First-principles data

HfZrPd4In2(11-20) surface (space group P-6m2), thickness t = 4.5 Å by PBEsol → N(E) within ~0.2 eV of E_F 0.744 states/eV per atom